| Crystal | Space group | Case | Functional | Remark | Result |
|---|---|---|---|---|---|
| Pb6S2SeTe3 | C2/m | - | DFT (PBEsol) | - | bulk modulus B 51 GPa |
| Al3CrLa3Ge2 | P31m | - | DFT (PBEsol) | - | a-axis length 7.158 Å; cell parameter along the c axis 4.428 Å |
| (11-20) Si3C surface | P-6m2 | 8.5-Å-thick slab | hybrid DFT (HSE06) | - | calculated Eg (direct) 0.764 eV |
| (100) SnLa4Se3 surface | I4/mmm | 6.1-Å-thick slab | hybrid DFT (HSE06) | doubtful: it includes the strain energy of another functional's geometry | E_surf 0.5 J/m^2 |
| MgNa3HP2O8 | P-1 | germanium atom occupying a phosphorus lattice site, site fraction 1/6 | hybrid DFT (HSE06) | - | calculated largest energy gap near the Fermi level 4.494 eV; calculated E_gap (HOMO-LUMO) 1.854 eV; net magnetic moment of the simulation cell (spin only) 1 Bohr magnetons; largest local spin magnetic moment μ_spin 0.749 Bohr magnetons |
| tetragonal TiBaO3 | P4mm | neutral oxygen vacancy (next to 2 Ti), 30-atom supercell, referenced to the pure elements | MACE-MPA-0 (machine-learned potential) | doubtful: the cell, or its vacuum, may be too small for this result | formation energy E_f 5.1 eV |
| Fe2BiLaO6 | R32 | - | SCAN | doubtful: it includes the strain energy of another functional's geometry | enthalpy of formation -2.1 eV atom⁻¹ |
| Co3Si | P6_3/mmc | lithium atom occupying a silicon lattice site, dopant: Li, 25% | DFT (r2SCAN) | - | spin polarization ratio near the Fermi energy -59.76 %; largest local spin magnetic moment μ_spin 1.791 Bohr magnetons |